First-principles data

## AuY2As in Cmcm
DFT (r2SCAN) results
absorptive part ε2 of the interband dielectric function averaged from 800 to 2500 nm: 13